With r2SCAN+U+rVV10, we obtain for CrVF$_7$ [#2] a max. atomic moment of 2.38 μ_B, a magnetization of 0.00 T and an energy of the lowest non-ferromagnetic order relative to the ferromagnetic state of -8 meV per magnetic atom.
With r2SCAN+DMFT at 600 K with a fixed double counting, paramagnetic, we obtain for FeRu [#194] (double counting: fixed, bands: r2scan, kelvin: 600) a computed paramagnetic-phase band gap from dynamical mean-field theory of 0.0 eV, a largest dynamically screened local magnetic moment along a single axis in the paramagnetic phase (DMFT) of 0.90 μ_B and a maximum instantaneous local moment along a single axis (DMFT) of 2.13 μ_B.
With r2SCAN+rVV10, we obtain for Cu$_2$Pd$_3$Te$_4$ [#164] a cell volume per atom of 20.6 Å³ per atom.
With DFT-r2SCAN, we obtain for Ba2PF [Pnma] a computed bandgap energy of 1.26 eV.
With r2SCAN+U, we obtain for V$_3$MoO$_6$ [#146] a volumetric mass density of 5.40 g/cm³ and a formation energy ΔE$_{cp}$ relative to the most competing phases of 14 meV per atom.
With r2SCAN+rVV10, we obtain for In$_2$CrTe$_6$ [#10] a max. atomic moment of 3.19 μ_B, a magnetization of 0.00 T, an abs(P(E$_F$)) of 0.00 % and an energy of the lowest non-ferromagnetic order relative to the ferromagnetic state of -47 meV per magnetic atom.
With DFT-r2SCAN, we obtain for the (118) MnPdPt surface [#139] a specific surface energy of 1.70 J/m².
Calculations on Li2HfTeO6 [R3] with the RPA on the volume (on r2SCAN's orbitals) yield an equilibrium volume V$_0$ within the random phase approximation (RPA) of 10.50 Å³ per atom.
With r2SCAN+rVV10, we obtain for NaLiS [#189] a shear modulus of elasticity of 30 GPa and an elastic modulus of 72 GPa.
With r2SCAN+rVV10, we obtain for YRhOsS$_5$ [#12] a cell volume per atom of 17.1 Å³ per atom.
With r2SCAN+rVV10, we obtain for CdIn$_2$PbAs$_4$ [#121] a net magnetization of 0.00 Bohr magnetons per atom.
Calculations on Cu2As2O7 [Fdd2] with r2SCAN+U yield a max. atomic moment of 0.74 μ_B, a magnetization of 0.00 T and an energy of the lowest non-ferromagnetic order relative to the ferromagnetic state of -5 meV per magnetic atom.